{"formula": "F-43m AlSb containing 5.4×10²⁰ cm⁻³ of Sn_Al defects (3.12% of Al sites)", "case": "periodic array of neutral dopants, at the undoped r2SCAN+rVV10 lattice, no spin-orbit coupling", "xc": "HSE06 on r2SCAN geometries", "remark": "not checked against measurements", "computed ⟨E⟩ − Ev of the majority-spin impurity band in the bandgap [eV]": 1.45, "computed low-energy edge of the spin-majority impurity band (IB) in the forbidden gap, measured from the VB top [eV]": 1.08, "computed in-gap impurity band (IB) upper edge for majority spin (VBM = 0) [eV]": 1.52, "proportion of majority-spin in-gap impurity band states occupied by electrons [%]": 100, "Sn character of the majority-spin in-gap impurity band [%]": 22, "proportion of the impurity-induced majority-spin gap states on the tin atom's nearest neighbours [%]": 47}
{"formula": "Ru2Al3", "sg": "No. 139", "case": "Be dissolved, rich limits set by the pure elements or spontaneous vacancies, ignoring other compounds", "xc": "DFT (r2SCAN)", "remark": "this method missed its lab check", "equilibrium activation energy Q for diffusion via Ru vacancies in the Ru-rich limit, measured from its lowest-energy site [eV]": 7.78, "activation energy for Al-vacancy-mediated diffusion at equilibrium under Ru-rich conditions, referenced to the most stable site [eV]": 2.95, "activation energy for Ru-vacancy-mediated diffusion at equilibrium under Al-rich conditions, referenced to the most stable site [eV]": 3.59, "equilibrium activation energy Q for diffusion via Al vacancies in the Al-rich limit, measured from its lowest-energy site [eV]": 5.14}
{"formula": "zinc-blende InP", "sg": "F-43m", "case": "Mg on In's site next to N on P's site, charge -1, C3v symmetry, local vibrational mode: the highest of 4, mainly a stretch of Mg-N", "xc": "DFT (r2SCAN)", "fractional contribution of the defect's nitrogen atom to the kinetic energy of the mode": 0.83, "fractional contribution of the defect's magnesium atom to the kinetic energy of the mode": 0.15, "angle between ⟨111⟩ and the displacement of the defect N atom [°]": 2}
{"formula": "amorphous In-Ga-Zn-O (In:Ga:Zn = 3:1:1)", "case": "O atom (bonded to 1 In, 1 Ga and 2 Zn; 2.94 Å from the defect) at interstitial H (charge -1; as H on metal; nearest metals In at 1.9 Å, In at 2.2 Å, Ga at 2.8 Å, Zn at 2.9 Å and In at 2.9 Å)", "xc": "LAK on r2SCAN geometries", "remark": "such values missed their lab check; a learned potential made the glass; usually not the lowest form at this charge", "¹⁷O QCC (C_Q) [MHz]": 1.40}